| Formula | Symmetry | Case | Method | Result |
|---|---|---|---|---|
| Ca3N2 | P-3m1 | - | DFT-r2SCAN | ab-plane hole mass 2.0 mₑ; effective mass of holes in the c direction 4.0 mₑ |
| rhombohedral Rb3B12H12Cl | R-3m, #166 | - | DFT-r2SCAN | bulk modulus 18 GPa |
| Ta4CoRh5 | P-1 | - | DFT-r2SCAN | DOS at the Fermi level (SOC included) 0.75 per eV per atom; binding energy per atom relative to free atoms (SOC included) 6.55 eV per atom |
| tetragonal Ga2RhNiSr | I-4m2, #119 | - | DFT-r2SCAN | principal component of the electric field gradient at the strontium site -6.80 ×10²¹ V/m²; Sr quadrupolar asymmetry parameter ηQ 0.00; unsigned quadrupole coupling constant (QCC) of Sr 50.2 MHz; highest zero-field quadrupole resonance frequency of the Sr nuclei 8.36 MHz; principal component of the electric field gradient at the nickel site -1.04 ×10²¹ V/m²; Ni quadrupolar asymmetry parameter ηQ 0.00 |
| triclinic C10H10O3 | P-1, #2 | - | r2SCAN+rVV10 shifted to the HSE06 gap | calculated E_onset − Eg 0.16 eV; photon energy hν at the 10 per micron onset of direct absorption 3.26 eV; direct absorption coefficient at 589 nm 0.00 per μm; ideal solar cell efficiency η (thickness L = 0.5 μm, direct absorption) 2.6 % |
| rhombohedral Al8MoHf3 | R3m, #160 | - | DFT-r2SCAN | mean Bader atomic volume of hafnium 16.7 Å^3; mean Bader atomic volume of molybdenum 21.7 Å^3; mean Bader atomic volume of aluminum 15.7 Å^3 |
| tetragonal PtTi3N | I4/mcm, #140 | - | DFT-r2SCAN | real dielectric function ε1(633 nm) 1.9; dielectric loss factor ε″ at 633 nm wavelength 18 |
| orthorhombic AlInN2 | Pmc2_1, #26 | - | DFT-r2SCAN | stiffness coefficient c11 295 GPa; stiffness coefficient c12 117 GPa; stiffness coefficient c13 93.8 GPa; stiffness coefficient c22 297 GPa; stiffness coefficient c23 106 GPa; stiffness coefficient c33 326 GPa |
| tetragonal NiSrBN | P4/nmm, #129 | - | DFT-r2SCAN | σ_abs/V for a small spherical nanoparticle in water at λ = 400–700 nm 22 μm²/μm³; σ_abs/V for a small spherical nanoparticle in water at λ = 700–1350 nm 6.1 μm²/μm³ |
| orthorhombic Zn2Au2Sc3 | Cmmm, #65 | - | DFT-r2SCAN | nearest-neighbour Zn–Zn distance 2.41 Å; nearest-neighbour bond length d(Au–Zn) 2.68 Å; nearest-neighbour bond length d(Sc–Zn) 2.83 Å; nearest-neighbour bond length d(Sc–Au) 3.00 Å |
| tetragonal SnGaIn2 | P4/mmm, #123 | 119Sn Mössbauer effect | DFT-r2SCAN | Sn Mössbauer isomer shift with respect to CaSnO3 or SnO2 2.80 mm/s; Sn quadrupole splitting -0.39 mm/s; principal component of the electric field gradient at the tin site 4.66 ×10²¹ V/m²; Sn quadrupolar asymmetry parameter ηQ 0.00 |
| La2Sb | I4/mmm | - | r2SCAN+rVV10 | 5p orbital population per Sb atom (occupied states) 3.6; centre of gravity of the occupied Sb 5p states with respect to the Fermi energy -2.60 eV |
| monoclinic HgSrCsI5 | C2/c, #15 | - | r2SCAN+rVV10 | avg. Bader charge (Cs) 0.84 e; avg. Bader charge (Sr) 1.54 e; avg. Bader charge (Hg) 0.47 e; avg. Bader charge (I) -0.57 e |
| orthorhombic Pt4Sc3Ge4 | Immm, #71 | - | DFT-r2SCAN | 3d orbital population per Sc atom (occupied states) 1.8; centre of gravity of the occupied Sc 3d states with respect to the Fermi energy -2.40 eV; 5d orbital population per Pt atom (occupied states) 9.0; centre of gravity of the occupied Pt 5d states with respect to the Fermi energy -4.15 eV; 4s orbital population per Ge atom (occupied states) 1.4; centre of gravity of the occupied Ge 4s states with respect to the Fermi energy -9.73 eV |
| rhombohedral ZnRb2Cs2As2 | R-3m, #166 | - | r2SCAN+rVV10 | me* 0.29 mₑ |
| tetragonal CoZrGe | P4/nmm, #129 | - | DFT-r2SCAN | 4d orbital population per Zr atom (occupied states) 3.1; centre of gravity of the occupied Zr 4d states with respect to the Fermi energy -2.18 eV; 3d orbital population per Co atom (occupied states) 7.9; centre of gravity of the occupied Co 3d states with respect to the Fermi energy -1.78 eV; 4s orbital population per Ge atom (occupied states) 1.3; centre of gravity of the occupied Ge 4s states with respect to the Fermi energy -9.32 eV |
| tetragonal Pd3NbHf4 | P4/mmm, #123 | - | DFT-r2SCAN | imaginary part of the interband dielectric function at 0.5 eV 117; imaginary part of the interband dielectric function at 0.75 eV 70; imaginary part of the interband dielectric function at 1 eV 45; imaginary part of the interband dielectric function at 1.25 eV 30; imaginary part of the interband dielectric function at 1.5 eV 22; imaginary part of the interband dielectric function at 2 eV 11 |
| KAg2Br3 | Pmmn | - | r2SCAN+rVV10 | calculated energy band gap 2.08 eV |
| orthorhombic CuLaSrSi3 | Fmmm, #69 | - | DFT-r2SCAN | principal component of the electric field gradient at the strontium site -1.24 ×10²¹ V/m²; Sr quadrupolar asymmetry parameter ηQ 0.63; unsigned quadrupole coupling constant (QCC) of Sr 9.15 MHz; highest zero-field quadrupole resonance frequency of the Sr nuclei 1.47 MHz; principal component of the electric field gradient at the lanthanum site 1.75 ×10²¹ V/m²; La quadrupolar asymmetry parameter ηQ 0.45 |
| PdTi2S6 | P-1 | - | r2SCAN+rVV10 | stiffness coefficient c24 -5.9 GPa; stiffness coefficient c25 1.7 GPa; stiffness coefficient c26 0.4 GPa; stiffness coefficient c34 -20.8 GPa; stiffness coefficient c35 -5.6 GPa; stiffness coefficient c36 4.1 GPa |
| Hf2Ta4Ge3C3 | C2/c | - | DFT-r2SCAN | worst-axis ρ0λ 30.1 ×10⁻¹⁶ Ω m² |
| orthorhombic InAgCa4N2 | Amm2, #38 | - | DFT-r2SCAN | ΔEf -0.75 eV per atom |
| MgNi3C | Pm-3m | - | DFT-r2SCAN | ΔEf -0.11 eV per atom |
| Mg6TiO8 | Fm-3m | - | DFT-r2SCAN | me* (DOS) 13 mₑ; effective conduction band density of states (300 K) 1.1e+21 cm^-3; energy separation between the two lowest conduction bands 0.00 eV; mh 2.9 mₑ; valence-band density-of-states effective mass 13 mₑ; VB effective density of states at 300 K 1.1e+21 cm^-3 |